Computed values

transition-state theory on r2SCAN+rVV10 (no better than guessing on published processes) predicts that the initial uptake of Mo(CO)6 after the inhibitor methanesulfonic acid (100 Pa; a layer with a one-molecule gap in each cell wherever it stays) on bare Mo(110) versus amorphous Si3N4 with 4.3 NH2 and 4.3 NH per nm² (precursor at 10 Pa) (remark: this method missed its lab check on sticking probabilities; first steps on ideal surfaces, not a film's selectivity; one patch of a glass that a learned potential made; the slab has a lower form; this approach missed its lab check on selectivity; uptake on Mo(110) may be too low; uptake on Si3N4 may be too high) has a decadic logarithm of the uptake rate ratio r(Mo(110))/r(Si3N4) at 150 °C of 0.0, a decadic logarithm of the uptake rate ratio r(Mo(110))/r(Si3N4) at 250 °C of -0.6 and a decadic logarithm of the uptake rate ratio r(Mo(110))/r(Si3N4) at 350 °C of -1.0.